1. amorphous La2O3, reaction La-O + H2O → La-OH + H-O of one molecule with one La-O bond, at one 2.34 Å bond picked as typical, with the attacked La bonded to 7 O, and the leaving O to 4 La at angles of 96°, 102° and 102° to the bond, in the product: r²SCAN+rVV10 (remark: a learned potential made the glass; other bonds change too; the attacked bond doesn't fully break; the search may have missed a lower form) La–O distance for the scissile bond (attacked to departing atom) 2.51 Å, La–O_mol distance at the attacked La 2.72 Å, O–H distance (O from the molecule, H the transferred atom) 1.45 Å, internuclear distance r from the migrating H to the leaving-group O 1.04 Å